Simulation summary

Crystal; Space group; Theory; Theoretical band gap Eg [eV]
monoclinic NaLi₂Sc₃N₃Cl₃; Cm; HSEsol; 4.74